First-principles data

Calculations on the dissociation of Rh(cyclo[C(CHCH3)CHCHCHCH])(COD)* into Rh(COD)* and cyclo[C(CHCH3)CHCHCHCH]* on the Rh(211) surface (cod: 1,5-cyclooctadiene) with harmonic transition-state theory on rev-vdW-DF2 (remark: this method missed its lab check on barriers) yield a log10 of the site-normalized backward rate constant in s⁻¹ at unit coverages, 300 °C of 2.0.
Calculations on a C dangling bond (backed by three C, a C on a Si site of the top layer) with added Br near the interface of SiO2 on the polar faces of 4H-SiC (model 4) (1.1 Å into the 4H-SiC from interface 1, the Si face, (0001), of 4H-SiC against SiO2) with DFT-r2SCAN (remark: one site in one model; the site was built around H, so may be tight; a lower structure may be missing; its depth differs with its charge; not checked against measurements) yield a passivation reaction energy referenced to Br2 molecules, with the Fermi level at midgap of 4H-SiC (negative = exothermic) of -0.48 eV and an energy of passivation by HBr with release of 1/2 H2 (exothermic if negative), Fermi level at mid-gap of 4H-SiC of 0.05 eV.
Calculations on interstitial hydrogen in amorphous InGaZnO4 quenched at 270 K/ps (charge +1, as a hydroxyl whose O is bonded to Ga at 1.85 Å, Zn at 2.00 Å, with the next O 2.35 Å from H) with DFT-r2SCAN (remark: a learned potential made the glass; this method's wavenumbers just missed their lab check) yield a harmonic vibrational frequency of the O-H stretch of 3621 cm^-1, an O–H bond length of 0.974 angstrom and a H Bader charge of 0.62 e.
Calculations on the Si_Hf–H_i pair in HfSiO4 [I4_1/amd, no. 141] (charge 0, spin 1/2, about C1 symmetry, nucleus: O with 1 Si at 1.61 Å and 1 Hf at 2.05 Å, 2.47 Å from the atom with the most spin) with DFT-HSE06 (remark: this charge is never the stable one) yield a ¹⁷O principal hyperfine coupling constant (smallest in magnitude) of -20.3 MHz, an oxygen-17 hyperfine interaction tensor eigenvalue with the middle absolute value of -20.4 MHz, a largest-magnitude principal value of the ¹⁷O hyperfine tensor of -38.9 MHz and a core-polarization contribution to the ¹⁷O isotropic hyperfine coupling constant of 4.51 MHz.
With RPBE//rev-vdW-DF2, we obtain for the formation of Mo(PF3)3* and P* from MoP(PF3)3* on the Mo/N-terminated β-Mo2N(001) slab (remark: this method puts whole depositions too far uphill) an energy change of the surface reaction, each species adsorbed on its own of 0.10 eV.
Calculations on the Al_Si–V_C pair in 4H-SiC (on the hexagonal site of C and the quasi-cubic site of Si, net spin 0 μB at charge +1 and 1 μB at charge 0, in a metastable form at charge +1) with DD-r2SCAN + one-dimensional multiphonon theory with HSE06 coupling (remark: from an extrapolated curve; other routes probably dominate; such values missed their lab check badly, and real capture can be far faster) yield a σ_n (direct multiphonon, 300 K, q = +1) of 9.7e-18 cm².
With DFT-r2SCAN, we obtain for an O atom (bonded to 2 Ga and 1 Zn; 3.13 Å from the defect) at an O vacancy holding two H (charge +2; as one H on metal and a hydroxyl; the missing O was bonded to 3 Ga; nearest metals Ga at 1.6 Å, Ga at 2.6 Å, Ga at 3.0 Å, Ga at 3.3 Å and Ga at 3.3 Å) in a-GaZnO (Ga:Zn = 5:1) (remark: such values missed their lab check; a learned potential made the glass) a nuclear quadrupole coupling constant C_Q of ¹⁷O of 4.65 MHz and a quadrupole asymmetry parameter η of 0.36.
Calculations on the reaction Al(C2H5)F* → Al(C2H5)* + F* on Al-terminated NiAl(100) with RPBE//rev-vdW-DF2 (remark: this method puts whole depositions too far uphill) yield an energy change of the surface reaction, each species adsorbed on its own of -0.53 eV.
With r2SCAN molecular dynamics, we obtain for the recoil ejection of F from the surface of initially bare α-Al2O3(0001), then modified (O replaced by 2 F: 2.9 per nm²) (kick along the outward normal to the F atom, which has 2 F-Al bonds to the surface and lies 0.32 Å below the highest atom, 1.37 nm² cell at 0 K, one trajectory after a recoil of 10.07 eV) (remark: the fragment may still share charge with the slab where its flight was stopped) an out-of-plane kinetic energy of the fluorine atom at 5.44 fs of 8.82 eV, an out-of-plane kinetic energy of the fluorine atom at 11.45 fs of 6.79 eV, an out-of-plane kinetic energy of the fluorine atom at 17.13 fs of 5.33 eV, an out-of-plane kinetic energy of the fluorine atom at 24.88 fs of 4.02 eV, an out-of-plane kinetic energy of the fluorine atom at 33.71 fs of 3.13 eV and an out-of-plane kinetic energy of the fluorine atom at 41.86 fs of 2.62 eV.
Calculations on one impact of a neutral 25 eV Ne atom on fluorinated monoclinic HfO2(-111), with 18.3 F per nm² (incident along the normal, on a line that passes 1.14 Å from F 1.0 Å above the top and 1.30 Å from Hf 0.5 Å below the top, slab at 0 K, depths below the host's highest atom, negative above it) with r2SCAN molecular dynamics (remark: one trajectory, not a mean) yield a slab KE at t = 0.8 fs of 0.00 eV, a slab KE at t = 5 fs of 0.00 eV, a slab KE at t = 9.3 fs of 0.06 eV, a slab KE at t = 13.9 fs of 2.03 eV, a slab KE at t = 19.1 fs of 5.23 eV and a slab KE at t = 24.7 fs of 4.37 eV.
With DFT-PBEsol, we obtain for the band of the N-H stretch of hydrogen-bonded NH2 bonded to Hf and Si (one mode per cell) at the reacting site after the step N-H* + Hf(NMe2)4 → N-Hf(NMe2)3* + HNMe2 on β-Si3N4(10-10) with surface densities of 4.5 nm⁻² for NH2 and 4.5 nm⁻² for NH (1.3 nm² cell) (remark: not checked against measurements; the product may have lower forms) an integrated IR absorption intensity per cell, polarised along the surface normal of 2.9 km/mol.
Calculations on an O atom (bonded to 1 W at 1.78 Å and 2 Zn at 2.07 to 2.30 Å; bonded to the added W; 5.3 Å into the amorphous InGaZnO4 from the interface) at W on Ga's site with added H (charge +4; 6.7 Å into the amorphous InGaZnO4 from the interface) in a stack of Al2O3 on InGaZnO4 (both amorphous) with HSE06 ΔSCF (remark: atoms' shifts narrowly missed their lab check; one small model of the interface; includes a wider rearrangement of the stack) yield a ΔE_B(O 1s) referenced to the average line position inside the a-InGaZnO4 layer without the defect of 1.39 eV.
With DFT-r2SCAN, we obtain for interstitial H paired with W substituting for Ru in Ru [P6_3/mmc, no. 194] (96-site supercell, 3.32 Å apart, sharing 3 host neighbours, H beside 6 Ru) a relaxation volume difference ΔΩ_rel (pair minus sum of isolated defects) of -0.1 Å³, a largest shift in position of any host atom of 0.05 angstrom, a W Bader charge of 0.88 e, a minimum W-Ru distance of 2.65 angstrom, a W off-site displacement of 0.01 angstrom and a H Bader charge of -0.20 e.
Calculations on dicobalt hexacarbonyl tert-butylacetylene adsorbed on Ge(100)-(2×1), with one OH and one H on each dimer, and every OH on the same side of the row (coverage 0.78 per nm², intact) with rev-vdW-DF2//r2SCAN+rVV10 (remark: not checked against measurements) yield an adsorption energy (negative if bound) of -0.72 eV.
Calculations on the aqueous cleavage of the Si-N bond of Si(NHSiH3)(NH2)2-NH2 (a cluster model of silicon nitride) by HF with H3PO4 (3 further explicit waters, etchant at 1 mol/L, its parts already together, associative path) with ωB97M-V/C-PCM//B3LYP-D4 (remark: this method missed its lab check; the change with temperature is unreliable; ωB97M-V's Si-N barriers are far below those from measured etch rates) yield a base-10 logarithm of the per-bond Eyring rate in s⁻¹ at 80 °C and a pre-associated etchant concentration of 1 mol L⁻¹ of 0.5 and a base-10 logarithm of the per-bond Eyring rate in s⁻¹ at 160 °C and a pre-associated etchant concentration of 1 mol L⁻¹ of 2.6.
With DFT-PBEsol, we obtain for Au at the coincidence interface of Cu(111) with N-terminated WC-type TaN(0001) (one solute atom per 0.66 nm², matched at 4:3 surface cells, rotated by 30°, TaN strained by -0.6% and -0.6%) (remark: not checked against measurements; an idealized interface, with no sites tried inside the TaN) a segregation energy at the most stable site, relative to a substitutional site in bulk Cu (negative = favorable segregation) of -0.04 eV.